Calculated properties

compound & space group & theory & states at Fermi level with spin-orbit coupling [per eV per atom] \\
\hline
FeAu2 & C2/m & r²SCAN & 0.47 \\
Ca2Cu4SbAs3 & P-4m2 & r²SCAN & 0.23 \\